Computed values

Compound & Case & Theory & Remark & Result \\
\hline
ZrO₂ + 3.12 at.% Ca + 6.25 at.% Ta (cation basis), orthorhombic Pbca, antipolar & zero pressure, one Zr₂₉Ta₂CaO₆₄ SQS & r²SCAN+rVV10 & - & unit-cell volume per cation site 33.59 Å³ \\
Al₀.₆₇Sc₀.₃₃N (wurtzite), B content 16.7% of cation sites & (0001) film, +3% biaxial strain, one Al₂₄Sc₁₆B₈N₄₈ SQS & r²SCAN+rVV10 & - & unit-cell volume per cation site 22.28 Å³; c/a lattice parameter ratio 1.413; average internal parameter u 0.4206; mean in-plane stress (tensile positive) 5.5 GPa \\
Pca2₁ ZrO₂ with 3.12% Mg on cation sites, compensated by vacancies on 1.56% of O sites & (001) layer under equibiaxial strain of +2%, one Zr₃₁MgO₆₃ special quasi-random cell, domain-wall-free switching through Pbcm with oxygen displaced across the cation layers & r²SCAN+rVV10 & - & cell volume per cation at the saddle point 33.81 Å³; calculated Eg (at the transition state) 3.5 eV \\
HfO₂ in the polar orthorhombic Pca2_1 phase & (111) film, -2% epitaxial strain & r²SCAN+rVV10 & - & unit-cell volume per cation site 32.32 Å³; average anion off-centering along the polar direction, relative to the fluorite sites 0.299 Å; mean in-plane stress (tensile positive) -9.1 GPa \\
Hf/C co-substituted zinc-blende Al₀.₇₅Sc₀.₂₅N with cation-site Hf and anion-site C fractions of 8.33% and 8.33% respectively & zero pressure, one Al₃₂Sc₁₂Hf₄C₄N₄₄ SQS & r²SCAN+rVV10 & - & unit-cell volume per cation site 23.58 Å³ \\
tetragonal (P42/nmc) ZrO2 with Y on 12.5% of the cation sites, Ti on 6.25% of the cation sites and compensating vacancies on 3.12% of the O sites & stress-free, one quasi-random Zr26Y4Ti2O62 cell & r²SCAN+rVV10 & - & unit-cell volume per cation site 33.62 Å³ \\
polar orthorhombic (Pca21) HfO2 with Ce on 6.25% of the cation sites, with the dopants filling adjacent cation planes in turn, normal to the polar phase's b axis & stress-free, Hf30Ce2O64 cell & r²SCAN+rVV10 & - & unit-cell volume per cation site 33.60 Å³; average anion off-centering along the polar direction, relative to the fluorite sites 0.282 Å \\
titanium-doped wurtzite ZnO (4.17% of the cation sites) with 4.17% compensating cation vacancies & zero pressure, one Zn₄₄Ti₂O₄₈ SQS & r²SCAN+rVV10 & - & unit-cell volume per cation site 23.44 Å³; c/a lattice parameter ratio 1.604; average internal parameter u 0.3819 \\
Pca2₁ HfO₂ with 3.12% Ca on cation sites, compensated by vacancies on 1.56% of O sites & (111) layer, +1% biaxial strain, one quasi-random Hf₃₁CaO₆₃ structure, lowest polarization-inversion path found with no constraint on the path, 32 formula units & r²SCAN+rVV10 & - & cell volume per cation at the saddle point 33.32 Å³; calculated Eg (at the transition state) 4.7 eV \\
polar orthorhombic HfO₂ (No. 29) with Y on 6.25% of cation sites, filling adjacent cation planes perpendicular to the b axis one after another, and compensating vacancies on 1.56% of O sites & free of stress, Hf₃₀Y₂O₆₃ per cell, easiest unconstrained route found for 180° polarization switching in 32 formula units & r²SCAN+rVV10 & - & cell volume per cation at the saddle point 33.36 Å³; calculated Eg (at the transition state) 4.4 eV \\
antipolar Pbca phase of HfO₂ with 6.25% of the cations replaced by Gd, another 3.12% by Ce and 1.56% of the O atoms removed for charge compensation & zero pressure, one Hf₂₉Gd₂CeO₆₃ SQS & r²SCAN+rVV10 & - & unit-cell volume per cation site 33.69 Å³ \\
polar orthorhombic (Pca21) Hf0.5Zr0.5O2 with Ti on 6.25% of the cation sites & (111) film at -3% biaxial strain, one quasi-random Hf15Zr15Ti2O64 cell & r²SCAN+rVV10 & - & unit-cell volume per cation site 32.03 Å³; average anion off-centering along the polar direction, relative to the fluorite sites 0.309 Å; mean in-plane stress (tensile positive) -13.5 GPa \\
polar Pca2₁ phase of ZrO₂ with 6.25 cat.% Ti & (111) film, -3% biaxial strain, one Zr₃₀Ti₂O₆₄ SQS & r²SCAN+rVV10 & - & unit-cell volume per cation site 32.39 Å³; average anion off-centering along the polar direction, relative to the fluorite sites 0.316 Å; mean in-plane stress (tensile positive) -12.9 GPa \\
GaN (wurtzite), Gd content 16.7% of cation sites & (0001) film, +1% biaxial strain, one Ga₄₀Gd₈N₄₈ SQS & r²SCAN+rVV10 & - & unit-cell volume per cation site 24.99 Å³; c/a lattice parameter ratio 1.573; average internal parameter u 0.3850; mean in-plane stress (tensile positive) 3.2 GPa \\
tetragonal (P42/nmc) Hf₀.₅Zr₀.₅O₂:Ga with Ga at a cation-site fraction of 6.25% and compensating V_O at an O-site fraction of 1.56% & coherent with the (111) plane of the polar phase at +1% biaxial strain, in its own most stable orientation, one SQS supercell (Hf₁₅Zr₁₅Ga₂O₆₃) & r²SCAN+rVV10 & the tetragonal cell is distorted, and is tetragonal only on average & unit-cell volume per cation site 33.40 Å³; mean in-plane stress (tensile positive) 1.7 GPa \\
rock-salt GaN co-doped with 8.33 at.% Li and 8.33 at.% Nb (cation basis) & zero pressure, one Ga₄₀Li₄Nb₄N₄₈ SQS & r²SCAN+rVV10 & - & unit-cell volume per cation site 19.07 Å³ \\